Simulation summary

Ir9Ge (P4/mmm, No. 123) by a learned potential, on a structure that the potential relaxed and DFT didn't => MLIP-relaxed volume (no DFT relaxation) 14.01 Å³/atom, MLFF formation energy E_form of the MLFF-optimised structure without DFT re-optimisation 0.043 eV per atom, energy relative to competing phases from a machine-learning potential, on a geometry optimized with the potential but not with DFT 110 meV atom⁻¹
LaSbO4 (P21/c) by a learned potential, on a structure that the potential relaxed and DFT didn't => MLIP-relaxed volume (no DFT relaxation) 14.49 Å³/atom, MLFF formation energy E_form of the MLFF-optimised structure without DFT re-optimisation -2.546 eV per atom, energy relative to competing phases from a machine-learning potential, on a geometry optimized with the potential but not with DFT 134 meV atom⁻¹
Sr2Pd3Bi4 (I4/mmm, No. 139) by a learned potential, on a structure that the potential relaxed and DFT didn't => MLIP-relaxed volume (no DFT relaxation) 25.95 Å³/atom, MLFF formation energy E_form of the MLFF-optimised structure without DFT re-optimisation -0.630 eV per atom, energy relative to competing phases from a machine-learning potential, on a geometry optimized with the potential but not with DFT 24 meV atom⁻¹
Nb7Co9Sb8 (F-43m, No. 216) by a learned potential, on a structure that the potential relaxed and DFT didn't => MLIP-relaxed volume (no DFT relaxation) 17.15 Å³/atom, MLFF formation energy E_form of the MLFF-optimised structure without DFT re-optimisation -0.271 eV per atom, energy relative to competing phases from a machine-learning potential, on a geometry optimized with the potential but not with DFT 103 meV atom⁻¹